DFT results

According to r2SCAN+rVV10 with HSE06 band edges, R-3m RbYS2(11-20) on Pm-3m SrTiO3(100) has a valence offset (film less substrate) of 1.47 eV and a conduction offset (film less substrate) of 1.36 eV. According to r2SCAN+rVV10, P213 PtAl(111) on P63/mmc GaS(0001) has a shortest distance across of 2.42 Å and an interface dipole of 0.935 eV. At the r²SCAN level, epsilon-InAu$_{3}$ shows a shear modulus of 19 GPa and a Young's modulus of 53 GPa. At the r2SCAN+rVV10 level, Cu$_{3}$Au (110) on a SrRuO$_{3}$ (010) substrate shows a work of separation of 2.42 J/m², a shortest distance across of 1.91 Å and a contact potential of -0.365 eV.